Simulation summary

AlLuO3 (P-3m1)
functional: PBEsol
reciprocal of the direction-averaged inverse hole effective mass: 0.965 m_e

W3MoSe6Te2 (Pm), -1.6% equibiaxial strain in (001)
functional: PBE
remark: doubtful
reciprocal of the direction-averaged inverse hole effective mass: 1.111 m_e